{"compound": "In2 Pt3", "space_group": "P6_3/mmc", "system": "Na substitutional on In (site 2 of 3), 1 in 16", "method": "MACE-MPA-0 (machine-learned potential)", "substitution energy [eV]": 1.09}
{"compound": "C2 Hg1 I1 K1 N2", "space_group": "Cmcm", "system": "neutral I antisite on the Hg site, 28-atom cell", "method": "DD-RSH-CAM", "remark": "doubtful: a missing or small moment may come from starting with too little spin, or none", "theoretical widest gap near the Fermi level [eV]": 4.357, "net spin moment of the cell [μB]": 0.000, "largest spin moment on one atom [μB]": 0.000}
{"compound": "La6InPbGe", "space_group": "P-6", "method": "PET-OMAD-S (machine-learned potential)", "shear modulus (Hill average) [GPa]": 8.60, "Young's modulus (Hill average) [GPa]": 24.11, "highest zone-centre vibration of the computed cell [cm⁻¹]": 168.9, "energy of mixing from La6InGe2 and La6InPb2 in the P-62m structure [meV/atom]": -12.74, "Poisson's ratio (Hill average)": 0.402, "longitudinal speed of sound in a polycrystal [km/s]": 2.696}
{"compound": "Ag8Sn3", "space_group": "C2/m", "system": "(100) surface, 13.6 Å film", "method": "r2SCAN meta-GGA", "surface energy [J/m2]": 0.81}